Formula  System  Functional  Remark  Result
(2×1)-reconstructed Si(100) carrying one H on every dimer atom  etch step (*Si)2(*SiH)SiF + H2O(g) → (*Si)(*SiH)SiF(OH) + *SiH (H2O breaking the Si-Si back bond), surface area of 1.18 nm² per cell  ωB97M-V//r2SCAN+rVV10 with a CCSD(T) cluster correction  r2SCAN+rVV10 missed its lab check on barriers  energy barrier from the adsorbed state 1.66 eV; ETS − E_separated reactants 1.31 eV; reverse activation energy 1.70 eV; max_(i<j) (Ej − Ei) along the reaction path 1.66 eV
Si0.5Ge0.5(100) 2×1 with a single F bonded to each dimer atom  etch step (*Ge)2SiF2 + HF(g) → (*Ge)SiF3 + *GeH (HF breaking the Si-Ge back bond; once the site has reacted with 1 F2), reactant-state bonds at one Si centre: r(Si–F) = 1.58/1.59 Å, r(Si–Ge) = 2.37/2.37 Å, cell area = 1.22 nm²  RPBE//r2SCAN+rVV10  r2SCAN+rVV10 missed its lab check on barriers; one random arrangement of the alloy  energy barrier from the adsorbed state 1.39 eV; ETS − E_separated reactants 1.31 eV; reverse activation energy 1.81 eV
hydroxylated α-quartz SiO2(0001) (9.7 geminal silanols/nm²)  etch step (*O)2Si(OH)2 + HCOOH(g) → (*O)Si(OCHO)(OH)2 + *OH (HCOOH breaking the Si-O back bond), simulation cell of 1.44 nm²  HSE06-D3(BJ)//r2SCAN+rVV10  r2SCAN+rVV10 missed its lab check on barriers  activation energy Ea with respect to the adsorbed reactant state 2.30 eV; energy of the transition state with respect to the infinitely separated reactants 1.69 eV; reverse activation energy 0.47 eV
amorphous HfO2 with 6.7 OH/nm²  reaction PH3 → PH2* + H*, A = 1.19 nm² per cell  optB88-vdW//r2SCAN+rVV10  r2SCAN+rVV10 missed its lab check on barriers; a lower path may exist; one patch of a glass that a learned potential made; other bonds change too  reaction barrier from the adsorbed state 2.02 eV; energy of the transition state with respect to the separated reactants 1.42 eV
β-Si3N4(0001) with 6.0 × 10¹⁴ OH/cm² and 6.0 × 10¹⁴ NH/cm²  etch step (*N)2(*NH)Si(OH) + HF(g) → (*N)(*NH)SiF(OH) + *NH (HF breaking the Si-N back bond (to *N), with a neighbouring group of the surface as the proton's relay), simulation cell of 1.50 nm²  HSE06-D3(BJ)//r2SCAN+rVV10 with a ωB97M-V cluster correction  r2SCAN+rVV10 missed its lab check on barriers; the surface is metastable, as it has a lower form  activation energy Ea with respect to the adsorbed reactant state 1.52 eV; energy of the transition state with respect to the infinitely separated reactants 1.02 eV; reverse energy barrier ΔE‡ relative to an intermediate 1.00 eV; effective activation energy Ea,eff (greatest rise from any state to any later state) 1.57 eV
amorphous Al2O3 with 7.2 OH per nm²  reaction phenol → OPh* + H* (by O-H scission), 1.11 nm² cell  ωB97M-V//r2SCAN+rVV10  r2SCAN+rVV10 missed its lab check on barriers; a lower path may exist; includes a surface proton's move; one patch of a glass that a learned potential made; the slab has a lower form  reaction barrier from the adsorbed state 0.86 eV
Ru(0001) (clean surface)  reaction NH3 → NH2* + H*, A = 1.01 nm² per cell  rev-vdW-DF2//r2SCAN+rVV10  r2SCAN+rVV10 missed its lab check on barriers  reaction barrier from the adsorbed state 1.20 eV; energy of the transition state with respect to the separated reactants 0.02 eV
Ge(100)-(2×1)-H with singly H-terminated dimer atoms  reaction Ge-H* + SiCl4 → Ge-SiCl3* + HCl (ligand exchange on a hydrogen-ended surface), A = 1.28 nm² per surface cell  rev-vdW-DF2//r2SCAN+rVV10  not checked against measurements  energy barrier measured from the adsorbed state 1.57 eV; ETS − E(separated reactants) 1.28 eV; reverse activation energy from the adsorbed products 1.22 eV; overall energy barrier including desorption (largest rise from any state to a later one) 1.57 eV
bare TiN(100) slab  reaction C6H9* + H2O → hexyne + OH* at a full inhibitor layer of 3-hexyne (bound by hexyne → C6H9* + ½ H2; 2.8 per nm²), A = 1.78 nm² per cell  RPBE//r2SCAN+rVV10  r2SCAN+rVV10 missed its lab check on layers' densities and losses  reaction barrier from the adsorbed state 0.25 eV; energy of the transition state with respect to the separated reactants 0.14 eV; final-state energy with products adsorbed, relative to reactants at infinite separation -0.84 eV; E(separated products) − E(separated reactants) -1.74 eV; product desorption energy -0.90 eV